Pd2Pt2Au3 (space group C2/m) by r²SCAN → density of states at the Fermi level with spin-orbit coupling 0.88 per eV per atom
YbYS3 (space group Cmcm) by r²SCAN → V/N 22 Å3/atom
Tl3Cu2ZnF9 (space group P-3m1) by r²SCAN → computed Eg 0.0 eV
Fe2NiB (space group Pnma) by r²SCAN → Fe 3d orbital occupancy per atom 6.7, occupied Fe 3d band center relative to the Fermi level -2.88 eV, Ni 3d orbital occupancy per atom 8.8, occupied Ni 3d band center relative to the Fermi level -2.42 eV, B 2p orbital occupancy per atom 2.9, occupied B 2p band center relative to the Fermi level -4.60 eV
Zr3RuIr2Ga3 (space group P-62m) by r²SCAN → imaginary dielectric function ε2 (interband only) at 0.5 eV 69, imaginary dielectric function ε2 (interband only) at 0.75 eV 52, imaginary dielectric function ε2 (interband only) at 1 eV 29, imaginary dielectric function ε2 (interband only) at 1.25 eV 19, imaginary dielectric function ε2 (interband only) at 1.5 eV 14, imaginary dielectric function ε2 (interband only) at 2 eV 15
Sr3MgIr8 (space group R3m) by r²SCAN → imaginary dielectric function ε2 (interband only) at 3 eV 12, imaginary dielectric function ε2 (interband only) at 5 eV 6.3
LaCoSb (space group Cmcm) by r²SCAN → Bader volume averaged over La sites 23.5 Å3, Bader volume averaged over Co sites 18.9 Å3, Bader volume averaged over Sb sites 31.2 Å3
PdRhF6 (space group R-3) by r²SCAN shifted to the HSE06 gap → computed absorption threshold measured from the band-gap energy 0.11 eV, direct absorption edge (α = 10 μm⁻¹) 1.64 eV, direct-transition absorption coefficient α(589 nm) 26 per μm, ideal PCE at 0.5 μm absorber thickness (direct transitions only) 27.8 %
IrPdIn2 (space group P4/mmm) by r²SCAN → In 5p orbital occupancy per atom 2.1, occupied In 5p band center relative to the Fermi level -4.46 eV
Na2Cd3(P2O7)2 (space group P-1) by r²SCAN → Cd 4d orbital occupancy per atom 10, band center ε_4d − E_VBM of occupied Cd states -5.92 eV, P 3p orbital occupancy per atom 1.1, band center ε_3p − E_VBM of occupied P states -5.09 eV, O 2p orbital occupancy per atom 5.1, band center ε_2p − E_VBM of occupied O states -2.72 eV
ScCoGa2 (space group Pnma) by r²SCAN → Ga 4p orbital occupancy per atom 2.4, occupied Ga 4p band center relative to the Fermi level -3.42 eV
C6H8ClNO2 (space group P-1) by r²SCAN+rVV10 → abs(CQ) for Cl 6.91 MHz, position of the highest-frequency peak in the chlorine NQR spectrum 3.98 MHz
BaZnSe2 (space group P4_2/m) by r²SCAN+rVV10 shifted to the HSE06 gap → direct absorption edge (α = 1 μm⁻¹) 3.04 eV, computed absorption threshold measured from the band-gap energy 0.18 eV, direct absorption edge (α = 10 μm⁻¹) 4.08 eV, direct-transition absorption coefficient α(589 nm) 0.00 per μm, ideal PCE at 0.5 μm absorber thickness (direct transitions only) 3.8 %
glaserite-type Rb3NaRu2O8 by r²SCAN → compression modulus 30 GPa
lanthanum selenite (space group Pnma) by r²SCAN → electron DOS effective mass 5.4 mₑ, electron effective density of states (Nc) at 300 K 3.1e+20 cm^-3, energy separation to the next conduction band 0.00 eV, effective hole mass 2.7 mₑ, mh* (DOS) 3.4 mₑ, valence-band effective DOS at 300 K 1.6e+20 cm^-3
AcNpTiO6 (space group P312) by r²SCAN → net magnetic moment μ 0.2 μB/atom